Computed values

Q: What does r2SCAN+rVV10 give for BaLiPuSe₃ (Cmcm)?
A: The theoretical smallest direct band-gap energy E_g,dir is 0.93 eV and the theoretical band gap including spin-orbit coupling is 0.68 eV.

Task: estimate the r2SCAN meta-GGA result for Ga₂Ge₃La₃ (I4cm).
Answer: mean net atomic charge of La from Bader analysis 1.42 e, mean net atomic charge of Ga from Bader analysis -0.40 e and mean net atomic charge of Ge from Bader analysis -1.16 e